Computed values

We ran r2SCAN with independent particles and HSE06's gap, at 355 nm on BaWO₃F₂ (P2₁) (gap: HSE06, wavelength: 355, thickness: 500) and found that its refractive index at 355 nm (for photon energies below the direct gap) is 1.90 and its birefringence Δn at 355 nm for a photon energy below the direct gap is 0.152.

When Zn₈Si₁₈O₄₁(BO₃)₂ (C2) (gap: HSE06, wavelength: 355, thickness: 500) is calculated with r2SCAN with independent particles and HSE06's gap, at 355 nm, the refractive index at 355 nm (for photon energies below the direct gap) is 1.56 and the birefringence Δn at 355 nm for a photon energy below the direct gap is 0.014.